| formula | case | method | remark | result |
|---|---|---|---|---|
| aqueous-phase reaction between HCl and SiH2(SiH3)2 forming H2 and SiHCl(SiH3)2 | 1 M undissociated species in pure water, implicit solvent only | DLPNO-CCSD(T)/CBS//B3LYP-D4 plus ωB97M-V/SMD solvation | checked against only a few measurements | ΔG_rxn at 25 °C -57.4 kJ mol⁻¹ |
| SiF3N(CH3)2* dissociation to SiF2N(CH3)2* and F* on Mo/Si-terminated t-MoSi2(110) | - | optB88-vdW//rev-vdW-DF2 | not checked against measurements | surface reaction energy ΔE, each adsorbate in its own cell -0.49 eV |
| gas-phase dissociative ionization e⁻ + MoCl5(NHMe2) → MoCl5 + HNMe2⁺ + 2 e⁻ | - | PBE0-D3(BJ)//ωB97X-D3(BJ) | not checked against measurements | thermochemical threshold at 0 K 9.19 eV |
| (111) surface of silicon with one H atop every top-layer Si atom | etch step (*Si)GeCl3 + H(g) → *Si• + GeHCl3(g) (H• breaking the last Ge-Si back bond, from the Ge side), 1.15 nm² slab cell | HSE06-D3(BJ)//r2SCAN+rVV10 | not checked against measurements; its electronic state is in doubt | ΔE_rxn (separated reactants → adsorbed products, before desorption) -0.75 eV; energy to desorb the gaseous product 0.49 eV |
| the reaction Mo((CH3)3CNH2)((CH3)3CN)N* → Mo((CH3)3CN)N* + (CH3)3CNH2* on Mo/N-terminated β-Mo2N(001) | - | harmonic transition-state theory on r2SCAN+rVV10//rev-vdW-DF2 | the same calculation in rev-vdW-DF2 missed its lab check on barriers | log10(k1/s⁻¹), forward step, T = 200 °C 2.5; log10(k1/s⁻¹), forward step, T = 300 °C 4.5; log10(k1/s⁻¹), forward step, T = 400 °C 5.9 |
| a-InGaO (In:Ga = 3:1) | Ga atom (bonded to 4 O; to 5 O without the defect; 3.62 Å from the defect) at an O vacancy (charge 0; the missing O was bonded to 4 In; nearest metals In at 1.8 Å, In at 2.2 Å, In at 2.3 Å, In at 2.4 Å and Ga at 3.6 Å) | HSE06 on r2SCAN geometries | such values missed their lab check; a learned potential made the glass | ⁷¹Ga quadrupole coupling constant (C_Q) 18.9 MHz |
| clean CoSi2(111) with the surface stacking sequence Si/Co/Si | N atom (in N2; bonded to N) of reacted N2O (split into N2 (on Co) and O (on Si)), adsorbed at a surface density of 0.91 × 10¹⁴ per cm² | PBEsol ΔSCF on r2SCAN+rVV10 geometries | not checked against measurements; other products may be lower | ΔEB(N 1s) vs. N bonded to N in N2O(g), Φ of the adsorbate-free surface added -4.68 eV |
| decomposition of adsorbed Rh(cyclo[C(CH2)CHCHCHCH])(1,3-cyclohexadiene) to adsorbed Rh(1,3-cyclohexadiene) and adsorbed cyclo[C(CH2)CHCHCHCH] on the (111) surface of rhodium | chd: 1,3-cyclohexadiene | RPBE//rev-vdW-DF2 | no saddle, as the path falls straight to the products | barrier along the proposed path, relative to the adsorbed reactant 0.18 eV |
| elementary step CH3CNC(CH3)NC(CH2)CH2* → CH2C(CH2)NC(CH3)NCCH2* + H* on the Ni-terminated (100) surface of δ-Ni2Si (axes b < a < c) | - | optB88-vdW//rev-vdW-DF2 | the same calculation in rev-vdW-DF2 missed its lab check | barrier height from the adsorbed reactant to the transition state 0.79 eV |
| non-crystalline InGaZnO4 formed by cooling at 3 kelvin per picosecond | O atom (bonded to 1 In, 2 Ga and 1 Zn at 1.86 to 2.56 Å), defect-free quenched configuration #3 | LAK on r2SCAN geometries | such values missed their lab check; a learned potential made the glass | NQCC C_Q for ¹⁷O -3.02 MHz |
| Pca2₁ Hf0.5Zr0.5O2 with 9.38% Ti on the cation sites | stress-free, Zr15Hf14Ti3O64 SQS supercell, one configuration | r2SCAN+rVV10 | - | tr(ε^S)/3 (static, relative) 27.0; εa at fixed strain (static, long axis) 21.9; clamped static relative permittivity along b 29.0; static dielectric tensor component ε33 at fixed strain, with 3 along the polar axis c 30.2 |
| a 4-atom In cluster on monolayer h-BN | unreacted with the surface | PBEsol | the same calculation in r2SCAN+rVV10 missed its lab check | energy of the heaped or upright form less the flat-lying form 0.41 eV |
| dissociation step *CHNH → *CH + *NH on the (110) facet of IrAl terminated by both Al and Ir | - | optB88-vdW//rev-vdW-DF2 | the same calculation in rev-vdW-DF2 missed its lab check | barrier height from the adsorbed reactant to the transition state 1.28 eV |
| amorphous Al2O3 bearing 7.2 OH groups per square nanometer | B atom (bonded to 3 F, and to O of the surface) of intact adsorbed BF3, adsorbed at a surface density of 0.90 × 10¹⁴ per cm² | HSE06 ΔSCF on r2SCAN+rVV10 geometries | its lab check passed, but had no case like this; one small patch, and a learned potential made the glass; the surface is metastable, as it has a lower form; a bond of the surface opens | B 1s XPS binding energy referred to the vacuum level of the surface before adsorption and calibrated to a single measured peak 199.58 eV |
| otherwise H-covered Ge(110) | band of the antisymmetric stretch of H bonded to Ge and Si (one mode per cell) at the reacting site after the step SiH3* → SiH* + H2(g) (at two bonded surface atoms (Ge-SiH3 and Ge-H)), 1.4 nm² cell | r2SCAN+rVV10 | the product may have lower forms | harmonic frequency 1266 cm⁻¹; harmonic frequency of the deuterated isotopologue (D replacing H) 901 cm⁻¹ |
| reaction TiF* → Ti* + F* on Si-terminated C54-TiSi2(111) precovered with 8.8 Si per nm² | slab cell with a surface area of 1.36 nm² | r2SCAN+rVV10//rev-vdW-DF2 | the same calculation in rev-vdW-DF2 missed its lab check on clean surfaces' barriers; the surface itself rearranges; no saddle was found on the path | barrier along the proposed path, relative to the adsorbed reactant 0.85 eV; maximum of the proposed path's energy profile (separately adsorbed products set to zero) 0.22 eV; difference in the proposed energy profile's maximum, precovered minus clean surface, with the gas phase as energy zero -0.37 eV |